First-principles data

| crystal | system | method | result |
|---|---|---|---|
| third intermediate in the aqueous oxidation of the In-As bond of In(OH)2(H2O)-AsH2 (a cluster model of InAs) by H2O2 | no further explicit waters, etchant at 1 mol/L, multistep oxidation; at this point: with the bond whole and a new group other than water on the metal after the oxidant has split | B3LYP-D4/C-PCM | In–As_LG distance (LG: leaving group) 2.868 Å |
| the third transition state in the aqueous cleavage of the In-As bond of In(OH)2(H2O)-AsH2 (a cluster model of InAs) by HF | 4 further explicit waters, etchant at 1 mol/L, a path on which the metal first binds the new group; at this point: In-As breaks | B3LYP-D4/C-PCM | In–As_LG distance (LG: leaving group) 3.657 Å; magnitude of the imaginary frequency ν‡ 53 cm-1 |